DFT results

Within HSE06, Cs2 Na2 S1 Te1 [P4mm, tetragonal] is found to have a calculated minimum direct energy gap of 2.983 eV.

Pb1 Se1 [R3m, rhombohedral] was studied in r²SCAN, where its calculated minimum direct energy gap equals 1.983 eV. In experiments on Pb1 Se1 (rocksalt, Fm-3m), the smallest direct gap is 0.29 eV (300 K).

Ba3 Mo1 O6 [C2/m, monoclinic] was studied in r2SCAN50+SOC, where its calculated minimum direct energy gap equals 6.838 eV.

Within GW (G0W0@r2SCAN), Ca2 N4 Ti1 Zr1 [P2/m, monoclinic] (at p = 4 GPa) is found to have a calculated minimum direct energy gap of 0.923 eV.